BEEF-vdW run on SnGe2Si5 (P3m1), neutral Ge_i, 48 atoms per supercell finished: density of states within about 0.4 eV of the Fermi level = 0.218 states/eV per atom
PET-OMat-S (machine-learned potential) run on Zn2SnSe4 (I-4), V substituting for Sn, 1 in 5 finished: substitution energy = -0.1 eV
PET-MAD-S 1.6 (machine-learned potential) run on Pb5S4Se (I4/m) finished: elastic constant C44 = 14.97 GPa, Poisson's ratio (Hill average) = 0.295, longitudinal speed of sound in a polycrystal = 3.434 km/s, transverse speed of sound in a polycrystal = 1.850 km/s, elastic Debye temperature = 204.2 K
GGA-PBEsol run on Fe3PtN (Pm-3m) finished: elastic constant C44 = 102.2 GPa, largest spin moment on one atom = 2.454 μB, Poisson's ratio (Hill average) = 0.298, longitudinal speed of sound in a polycrystal = 5.868 km/s, transverse speed of sound in a polycrystal = 3.147 km/s, elastic Debye temperature = 470.7 K
N12 run on LaCoIrGe2 (I-4m2), neutral La_Ir, 25-atom supercell, referenced to the pure elements (remark: doubtful: it includes the strain energy of another functional's geometry) finished: defect formation energy = 2.8 eV
GGA-PBEsol run on FePd5 (Cmmm), (010) face, 11.4 Å thick layer finished: net moment = 0.8 μB per atom
r²SCAN run on Nb3Zn (Pm-3n) finished: density of states within about 0.4 eV of the Fermi level = 1.193 states/eV per atom
GGA-PBEsol run on TaMo6 (R-3m), (10-11) face, 7.6 Å thick layer finished: density of states within about 0.2 eV of the Fermi level = 0.937 states/eV per atom
HSE run on CdZn2O3 (Cc), neutral V_Cd, 36 atoms per supercell finished: calculated widest gap near the Fermi level = 1.345 eV, calculated gap between filled and empty levels = 0.088 eV, net spin moment of the cell = 2 μB, largest spin moment on one atom = 0.444 μB
optPBE-vdW run on Rb2PdH2 (I4/mmm) (remark: doubtful: it includes the strain energy of another functional's geometry) finished: energy of formation = -0.3 eV per atom
PBEsol+SOC run on Cs2UO2Cl4 (C2/m), N_O, x_N = 25% finished: net spin moment of the cell = 0.974 μB, largest spin moment on one atom = 0.561 μB, largest orbital moment on one atom, in size = 0.216 μB
SevenNet-0 (machine-learned potential) run on Ta4Cr7Mo (P2/m), large pair separation finished: interaction energy of the pair (negative for attraction) = 0.027 eV
SOGGA run on Mg3Ir2PdIn3, (10-10) film, roughly 13 angstroms thick, using the ordered phase's crystallographic axes, outermost indium atoms replaced by aluminum finished: density of states within about 0.2 eV of the Fermi level = 0.425 states/eV per atom
HSE run on Ni5Al3 (Pbam), (100) face, 7.4 Å thick layer (remark: doubtful: it includes the strain energy of another functional's geometry) finished: surface energy = 2.3 J/m²
HISS+SOC run on Ba2MgAsSb (Cmc2_1), (100) face, 9.5 Å thick layer finished: calculated smallest direct gap = 1.319 eV
HSE run on Ba3YNb2O9 (P-3m1), neutral Nb_i, 30 atoms per supercell finished: density of states within about 0.4 eV of the Fermi level = 0.145 states/eV per atom
r²SCAN-L run on ZrPd6In (P4/mmm), Hf substituting for Zr, 1 in 4 (remark: doubtful: it includes the strain energy of another functional's geometry) finished: substitution energy = -0.2 eV
GGA-PBEsol run on C14 Laves phase TiCr2, Pt_Cr (6-fold site), 1 of 24 replaced finished: density of states within about 0.4 eV of the Fermi level = 0.813 states/eV per atom
GGA-PBEsol run on Ag2InGaTe4 (I-42m) finished: lowest optical phonon at the zone centre (negative if imaginary) = 33.25 cm⁻¹
GGA-PBEsol run on ZrPbO4 (I41/a), (110) surface, 3.7 Å film finished: electron affinity = 5.6 eV
r²SCAN run on ZrSeTe (P21/m), sheet, 1 layer finished: ionization potential = 5.1 eV
AM05 run on NiAl2O4 (I4_1/amd) finished: density of states within about 0.4 eV of the Fermi level = 0.445 states/eV per atom, spin polarisation near the Fermi level = -99.84 %, largest spin moment on one atom = 1.595 μB
GGA-PBEsol run on BaPd6Ge4 (P-6m2) finished: density of states within about 0.4 eV of the Fermi level = 0.439 states/eV per atom
DFT-LDA run on PdAu2In (P4/mmm), neutral V_Pd, 32 atoms per supercell finished: density of states within about 0.4 eV of the Fermi level = 0.383 states/eV per atom
r²SCAN run on ZrPtSSe3, Sn substituting for Zr in a sheet, 1 in 6 (remark: doubtful) finished: ionization potential = 5.8 eV
PET-OMat-S (machine-learned potential) run on Ni6InSn (P4/mmm), Co_Ni (next to 2 In, 8 Ni and 2 Sn), 1 of 24 replaced finished: substitution energy = 0.5 eV
HSE06+D3 run on AsSeCl (C2/m), sheet, 3 layers finished: ionization potential = 6.4 eV
DFT-LDA run on L10 AuCu (P4/mmm) finished: density of states within about 0.4 eV of the Fermi level = 0.281 states/eV per atom
GGA-PBEsol run on TiBi4 (C2/c) finished: density of states within about 0.4 eV of the Fermi level = 0.777 states/eV per atom
GGA-PBEsol run on Y2CoMnO6 (P21/c), (010) surface, 8.3 Å film (remark: doubtful) finished: work function = 4.7 eV
HSE run on Al6AsSb5 (Cm), neutral V_Al (site 1 of 6), 48-atom supercell, referenced to the pure elements (remark: doubtful: it includes the strain energy of another functional's geometry) finished: defect formation energy = 3.4 eV
MACE-MPA-0 (machine-learned potential) run on LaTi2B2 (Fmmm) finished: volume = 17 Å³ per atom